{"compound": "Hf2SbTe2", "space_group": "R-3m", "method": "r²SCAN+rVV10", "formation enthalpy [eV/atom]": -0.8}
{"compound": "B3 aluminium phosphide", "system": "Co substitutional on Al", "method": "HSE06", "free-to-bound emission linewidth at 300 K (electron capture in charge state 0) [eV]": 0.25}